First-principles data

With r²SCAN+rVV10 on rev-vdW-DF2 geometries, we obtain for an ordered monolayer of the phosphonic acid C6H6F9O3P (R-PO(OH)2 → RPO3H* + H*, R = 1H,1H,2H,2H-perfluorohexyl, H* on a surface anion) on bare (10-10) surface of GaN (2-molecule cell, 2.43 molecules/nm²) (remark: not checked against measurements; protons moved, so the layer isn't quite the equation's product) a reaction energy per molecule (from the uncoated surface and the gas, negative if favourable) of -5.97 eV.

Calculations on an ordered monolayer of the carboxylic acid C12H24O2 (R-COOH → RCOO* + H*, R = undecyl, H* on a surface anion) on bare (10-10) surface of AlN (2-molecule cell, 2.59 molecules/nm²) with optB88-vdW on rev-vdW-DF2 geometries (remark: not checked against measurements) yield a reaction energy per molecule (from the uncoated surface and the gas, negative if favourable) of -5.75 eV.

With rev-vdW-DF2, we obtain for an ordered monolayer of the thiol C11H25NS (R-SH → RS* + H*, R = 11-aminoundecyl, H* on a surface anion) on clean monoclinic WO3(001) (1-molecule cell, 1.84 molecules/nm²) (remark: not checked against measurements; protons moved, so the layer isn't quite the equation's product) a reaction energy per molecule (from the uncoated surface and the gas, negative if favourable) of -1.79 eV and a reaction energy per area (from the uncoated surface and the gas, negative if favourable) of -3.3 eV/nm².

Calculations on an ordered monolayer of the silanetriol C11H27NO3Si (O-H* + R-Si(OH)3 → O-Si(OH)2R* + H2O, R = 11-aminoundecyl) on 4H-polytype SiC(0001) with every topmost Si atom bearing one OH (1-molecule cell, 4.07 molecules/nm²) with optB88-vdW on rev-vdW-DF2 geometries (remark: not checked against measurements; on the hexagonally stacked one of this polytype's two terraces; the silanes aren't cross-linked) yield a reaction energy per molecule (from the uncoated surface and the gas, negative if favourable) of -1.85 eV.